- Sr3S2Cl2 in C2/m: r2SCAN+rVV10 shifted to the HSE06 gap threshold energy for direct absorption of 1 per micrometer 4.53 eV, computed energy difference ΔE (absorption onset minus band gap) 0.26 eV, threshold energy for direct absorption of 10 per micrometer 4.99 eV, direct absorption coefficient at 589 nm 0.00 per μm, limiting efficiency of a 0.5-micrometre-thick solar cell based on the direct absorption spectrum 0.0 %
- CeTlP2S7 in P2_1/c: r2SCAN+rVV10 shifted to the HSE06 gap threshold energy for direct absorption of 1 per micrometer 3.35 eV, computed energy difference ΔE (absorption onset minus band gap) 0.02 eV, threshold energy for direct absorption of 10 per micrometer 5.44 eV, direct absorption coefficient at 589 nm 0.00 per μm, limiting efficiency of a 0.5-micrometre-thick solar cell based on the direct absorption spectrum 0.5 %